| crystal | symmetry | theory | remark | enthalpy of formation [eV/atom] | experiment |
|---|---|---|---|---|---|
| OsV10 | C2/m, #12 | HSE06 | - | -0.20 | - |
| Pb3Se2Te3Zn2 | R3m, #160 | PBEsol | - | -0.33 | - |
| Se6SnTiZr | Cm, #8 | rev-vdW-DF2 | - | -0.91 | - |
| AsS2 | C2/m, #12 | RPA@r2SCAN | doubtful: it includes the strain energy of another functional's geometry | -0.15 | - |
| AgAuCs6O2 | P-6m2, #187 | SCAN | - | -0.80 | - |
| RhSi | C2/m, #12 | RPA@r2SCAN | - | -0.68 | RhSi (P213): formation enthalpy -122.17 kJ/mol, or -0.63312 eV/atom |
| GaH6Li3 | C2/m, #12 | MS2 | doubtful: it includes the strain energy of another functional's geometry | -0.19 | - |
| PdAuSb4 | P4/mmm | LDA | - | -0.06 | - |